Calculated properties

- Au1 La1 S2 (R3̄m): r2SCAN magnetic moment 0.00 μ_B/atom